At the r2SCAN-D4//ωB97X-D3(BJ) level, the gas-phase insertion Pt(MeCp)(CH3)3 + SiHCl → Pt(SiHClCH3)(MeCp)(CH3)2 (remark: the same calculation in ωB97M-V missed its lab check on activation energies) shows an activation enthalpy at 298 K relative to the separated reactants on the singlet surface of -23.3 kJ mol⁻¹.
According to ωB97M-V//ωB97X-D3(BJ), the gas-phase ligand exchange Nb(N(CH3)2)5 + Al(CH3)3 → Nb(N(CH3)2)4(CH3) + Al(N(CH3)2)(CH3)2 (remark: not checked against measurements; the saddle lies below the separated products) has an activation enthalpy at 298 K relative to the separated reactants on the singlet surface of -34.1 kJ mol⁻¹.